First-principles data

According to DFT (r2SCAN), Ir2PtNi (space group I-4m2, #119) has a calculated band gap of 0.00 eV.

According to DFT-PBEsol, MgCdO2 (space group R3m) (at 8 GPa) has a volume of 13.1 Å³ per atom.

At the DFT-PBEsol level, In3AlSbAs3 (space group Cm, #8) (remark: without LO-TO splitting) shows a highest zone-center phonon of 341 cm⁻¹.

At the optB88-vdW level, IrRhPt10 (space group I4/mmm, #139) shows a calculated band gap of 0.00 eV.

According to DFT (r2SCAN), Cd4Hg2SSe5 (space group P3m1, #156) has a formation energy of -0.59 eV per atom.

According to DFT (r2SCAN), B7NSb6 (space group I-4m2) has a density of states within about 0.4 eV of the Fermi level of 0.058 states/eV per atom.

According to HSE12s, Al2BN2P (space group Imm2) (on the lattice of Ga2BN2P) has a calculated band gap of 1.89 eV.

At the vdW-DF3-opt1 level, CuAl7 (space group Fm-3m, #225) (in the AgAl7 lattice) (remark: doubtful) shows a density of states within about 0.2 eV of the Fermi level of 0.333 states/eV per atom.

At the DFT-PBEsol level, Ba2Ca2SbTe2Cl (space group I4/mmm) shows a volume of 36.1 Å³ per atom.

At the DFT (LDA) level, BaMgAg2 (space group R-3m) shows a formation energy of -0.25 eV per atom.

According to DFT (r2SCAN), W3Ir5 (space group Amm2, #38) (in the V3Ir5 lattice) has a density of states within about 0.2 eV of the Fermi level of 0.493 states/eV per atom.

At the EAM (force field) level, ZrTi2Ag (space group P4/mmm, #123) shows a bulk modulus of 100 GPa.